Calculated properties

magnesium-doped HfO2 in the polar Pca2_1 phase, Mg on 3.12% of cation sites with compensating V_O on 1.56% of O sites ((111) film, +1% biaxial strain, one Hf31MgO63 SQS, lowest-barrier unconstrained switching path found, 32 f.u.) was studied in r²SCAN+rVV10 (remark: not checked against measurements), where its switching barrier equals 56.2 meV per formula unit. dmap adsorbed on Al-terminated θ-CuAl2(001) precovered with 10.9 O per nm² (1.46 nm² cell, dmap: 1-dimethylamino-2-propoxide) was studied in rev-vdW-DF2 (remark: the surface itself rearranges; the layer rearranges into a lower form than its reference; the layer has a lower arrangement that the search missed; may include a further rebuilding of the surface), where its shortest bond from adsorbate O to surface Al equals 1.88 Å, its shortest bond from adsorbate N to surface Al equals 2.08 Å, its C-C bond length within the adsorbate equals 1.52 Å, its C-O bond length within the adsorbate equals 1.47 Å and its C-N bond length within the adsorbate equals 1.49 Å.